Simulation summary

| compound | space group | system | functional | remark | E_surf [J/m^2] |
|---|---|---|---|---|---|
| (110) NbZrCN surface | P4/mmm | t_film = 4.6 Å | GGA-PBE | - | 1.28 |
| (100) Al₃Ga₂InSb₆ surface | C2 | t_film = 6.7 Å | LDA | doubtful: it includes the strain energy of another functional's geometry | 0.69 |
| (101̄0) NiPdSi surface | P6̄2m | t_film = 15.9 Å | r²SCAN | doubtful: it includes the strain energy of another functional's geometry | 1.89 |
| (110) C11b Al₂Fe surface | - | t_film = 4.2 Å | LDA | doubtful: it includes the strain energy of another functional's geometry | 2.22 |
| (112̄0) Y₄LaN₅ surface | R3̄m | t_film = 7.0 Å | r²SCAN+rVV10 | - | 2.09 |
| (110) Ti₂N₂O surface | Cmc2₁ | t_film = 5.2 Å | PBE+U | doubtful: it includes the strain energy of another functional's geometry | 1.18 |
| fully lithiated graphite (LiC₆) | - | (101̄0) surface plane, t_film = 11.2 Å | PBE+D3(BJ) | doubtful: it includes the strain energy of another functional's geometry | 4.13 |
| (001) CaC₂ surface | Cmcm | t_film = 7.1 Å | GGA-PBE | - | 1.09 |
| (112̄0) Ti₂ZrHfN₄ surface | R3̄m | t_film = 7.8 Å | GGA-PBEsol | doubtful: it includes the strain energy of another functional's geometry | 2.93 |
| Pt2GeSi | Pmn21 | (100) surface, 5.4 Å film | GGA-PBE | doubtful: it includes the strain energy of another functional's geometry | 1.24 |
| (112̄0) Al₃CuNi surface | P3m1 | t_film = 6.1 Å | PET-OMat-S (machine-learned potential) | - | 1.39 |
| ScAu3 | P63/mmc | (0001) surface, 7.2 Å film | GGA-PBE | - | 1.01 |
| (100) ordered Sc₀.₆Al₀.₄N surface | C2/m | t_film = 10.4 Å | GGA-PBE | - | 1.77 |
| (112̄0) ordered SnS₀.₅Se₀.₅ surface | R3̄m | t_film = 6.3 Å | PET-MAD-S 1.6 (machine-learned potential) | - | 0.54 |
| (112̄0) Zn₃STe₂ surface | P3m1 | t_film = 6.2 Å | rSCAN | doubtful: it includes the strain energy of another functional's geometry | 0.30 |
| (101̄0) wurtzite MgTe surface | - | t_film = 8.0 Å | GGA-PBEsol | doubtful: it includes the strain energy of another functional's geometry | 0.37 |
| GaAlInP3 | P3m1 | (11-20) surface, 7.9 Å film | r²SCAN+D3(BJ)-ATM | - | 0.93 |
| InGa2Al2As5 | R3m | (11-20) surface, 8.1 Å film | GGA-PBE | doubtful: it includes the strain energy of another functional's geometry | 0.53 |
| (100) ordered Mo₀.₅W₀.₅Si₂ surface | Cmmm | t_film = 9.0 Å | LDA (VWN) | doubtful: it includes the strain energy of another functional's geometry | 2.56 |
| NiCoSi4 | R-3m | (11-20) surface, 7.6 Å film | SevenNet-l3i5 (machine-learned potential) | - | 1.42 |
| (001) Cu₂Co surface | I4/mmm | t_film = 11.0 Å | GGA-PBEsol | - | 1.85 |
| (111) L12 Ni₃Ti surface | - | t_film = 6.2 Å | GGA-PBEsol | - | 2.47 |
| (100) FeLaSi surface | P4/nmm | t_film = 12.1 Å | PW91 | doubtful: it includes the strain energy of another functional's geometry | 1.45 |
| (100) γ-Nb₄N₃ surface | I4/mmm | t_film = 4.4 Å | PET-OMAD-S (machine-learned potential) | - | 1.52 |